Task: estimate the MACE-MPA-0 (machine-learned potential) result for iron substituting for cobalt (FeCo) in CoNi2Si6 (space group Immm, orthorhombic) (1-in-4 replacement).
Answer: substitution energy 0.54 eV

Task: estimate the PBEsol result for bismuth substituting for calcium (BiCa) in cotunnite-type CaH2 (space group Pnma, orthorhombic) (1-in-8 replacement).
Answer: substitution energy 4.34 eV

Q: What does r2SCAN give for oxygen substituting for arsenic (OAs) in a sheet of BAs (1-in-16 replacement) (remark: doubtful: it includes the strain energy of another functional's geometry)?
A: The substitution energy is 0.13 eV.

Q: What does r2SCAN give for barium substituting for rubidium (BaRb) in vacancy-ordered double perovskite Rb2SnBr6 (space group Fm-3m, cubic) (1-in-8 replacement)?
A: The substitution energy is -1.84 eV.

Q: What does PET-OMat-S (machine-learned potential) give for gallium substituting for germanium (GaGe) (next to 3 Ag and 6 Y) in YAgGe (space group P31m, trigonal) (1-in-9 replacement)?
A: The substitution energy is 0.65 eV.

Q: What does PBEsol give for gallium substituting for silicon (GaSi) in ZnSiO3 (space group R32, rhombohedral) (1-in-8 replacement)?
A: The substitution energy is 3.55 eV.

Q: What does MACE-MPA-0 (machine-learned potential) give for lutetium substituting for strontium (LuSr) in SrCu2O2 (space group Fddd, orthorhombic) (1-in-6 replacement)?
A: The substitution energy is -1.02 eV.

Task: estimate the PBE result for indium substituting for thallium (InTl) in Mo3TlTe3 (space group P63/m, hexagonal) (1-in-4 replacement) (remark: doubtful: it includes the strain energy of another functional's geometry).
Answer: substitution energy 0.31 eV

Task: estimate the MACE-MPA-0 (machine-learned potential) result for iron substituting for copper (FeCu) in MgCuAl2 (space group Cmcm, orthorhombic) (1-in-8 replacement).
Answer: substitution energy 0.15 eV

Q: What does PBE give for La substituting for Ba in BaMg2Bi2 (space group P-3m1) (1 in 6) (remark: doubtful)?
A: The substitution energy is 0.75 eV.

Task: estimate the PBE+D3(BJ) result for bismuth substituting for hafnium (BiHf) in HfZr2Se6 (space group P-1, triclinic) (1-in-4 replacement) (remark: doubtful).
Answer: substitution energy 3.55 eV

Q: What does SevenNet-0+D3(BJ) (machine-learned potential) give for chlorine substituting for tellurium (ClTe) (site 3 of 3) in Bi2TeSe (space group P3m1, trigonal) (1-in-9 replacement)?
A: The substitution energy is -0.90 eV.

Q: What does MACE-MPA-0 (machine-learned potential) give for oxygen substituting for nitrogen (ON) in Ca2AuN (space group P21/m, monoclinic) (1-in-8 replacement)?
A: The substitution energy is -4.38 eV.

Task: estimate the PET-OMAD-S (machine-learned potential) result for potassium substituting for barium (KBa) in BaSrSi4 (space group P2/m, monoclinic) (1-in-4 replacement).
Answer: substitution energy 1.23 eV

Task: estimate the r2SCAN result for tantalum substituting for tin (TaSn) in HfSnO4 (space group P-4m2, tetragonal) (1-in-4 replacement).
Answer: substitution energy -3.46 eV

Q: What does r2SCAN give for cadmium substituting for aluminum (CdAl) (site 1 of 4) in Al7PAs6 (space group Cm, monoclinic) (1-in-14 replacement) (remark: doubtful: it includes the strain energy of another functional's geometry)?
A: The substitution energy is 1.84 eV.

Q: What does PET-MAD-S 1.6 (machine-learned potential) give for lithium substituting for magnesium (LiMg) in MgSc4CdAl2 (space group R-3m, rhombohedral) (1-in-4 replacement)?
A: The substitution energy is 0.04 eV.

Q: What does PBEsol give for bismuth substituting for silicon (BiSi) in Pt2Si (space group I4/mmm, tetragonal) (1-in-8 replacement) (remark: doubtful)?
A: The substitution energy is 3.50 eV.

Q: What does PBEsol give for gallium substituting for silicon (GaSi) in SiGe2C (space group P-4m2, tetragonal) (1-in-8 replacement)?
A: The substitution energy is 0.43 eV.

Task: estimate the r2SCAN result for lanthanum substituting for magnesium (LaMg) in MgCd2ZnO4 (space group P3m1, trigonal) (1-in-4 replacement) (remark: doubtful: it includes the strain energy of another functional's geometry).
Answer: substitution energy -1.35 eV

Q: What does PBE give for indium substituting for silicon (InSi) in a sheet of SiS2 (1-in-8 replacement)?
A: The substitution energy is 1.94 eV.

Q: What does PBEsol+D3(BJ) give for selenium substituting for chlorine (SeCl) in LiInAsCl (space group R3m, rhombohedral) (1-in-7 replacement) (remark: doubtful: it includes the strain energy of another functional's geometry)?
A: The substitution energy is 1.88 eV.

Task: estimate the PBEsol result for platinum substituting for copper (PtCu) (site 2 of 2) in Cu2TlInSe4 (space group I-4, tetragonal) (1-in-8 replacement) (remark: doubtful: it includes the strain energy of another functional's geometry).
Answer: substitution energy 1.19 eV

Q: What does vdW-DF-cx give for zinc substituting for gallium (ZnGa) in Cu2ScGaO4 (space group P-3m1, trigonal) (1-in-4 replacement)?
A: The substitution energy is 1.43 eV.